Simulation summary

| compound | space group | functional | remark | energy relative to the composition-weighted average of GeTe and GeSe in their R3̄m forms [meV/atom] |
|---|---|---|---|---|
| ordered GeTe₀.₂₅Se₀.₇₅ | R3̄m, no. 166 | r2SCAN+rVV10 | doubtful: it includes the strain energy of another functional's geometry | 5.911 |